CdZnHg$_2$STe$_3$ (space group Amm2, No. 38), under biaxial strain of -2.4% in the (001) plane / Stillinger-Weber (force field) / volume 29.4 Å³ per atom